Computed values

At the r2SCAN level, Fe incorporated on the Ti sublattice in TiLi₂F₆ [P4₂/mnm] (1 of 4 replaced) (remark: doubtful) shows a substitutional energy of 7.5 eV.

According to r2SCAN+D3(BJ), Sc substituting for Hf in HfNbS4 [P-3m1] (1 in 4) has a substitutional energy of 0.4 eV.

According to PBEsol, Al incorporated on the Ge sublattice in NiPdGeSi [Pmn2₁] (1 of 8 replaced) has a substitutional energy of -0.5 eV.

According to r2SCAN, As incorporated on the Se sublattice in Mg₆S₅Se [P3m1] (1 of 4 replaced) (remark: doubtful: it includes the strain energy of another functional's geometry) has a substitutional energy of 3.0 eV.